Calculated properties

When neutral hydrolysis of the Si-O bond of Si(CH2CH2CF3)(OH)2-OSiH3 in water (cluster model of a low-k film or silane monolayer) (3 further explicit waters, in pure water, associative path) is calculated with ωB97M-V/C-PCM//B3LYP-D4 (remark: this method missed its lab check), the overall free-energy barrier ΔG‡ (25 °C, largest climb from the reactants or any earlier minimum) is 109.3 kJ/mol and the common logarithm of the transition-state theory (TST) rate per bond per second in pure water at 25 °C is -6.3.
When the aqueous cleavage of the Si-O bond of Si(CH2CH2CF3)(OH)2-OSiH3 (a cluster model of a low-k film or a silane's monolayer) by H3PO4 (3 further explicit waters, etchant at 1 mol/L, a second alternative to the lowest path found, associative path) is calculated with PBE0-D3(BJ)/SMD//B3LYP-D4 (remark: this method missed its lab check), the overall free-energy barrier ΔG‡ (25 °C, largest climb from the reactants or any earlier minimum) is 83.4 kJ/mol.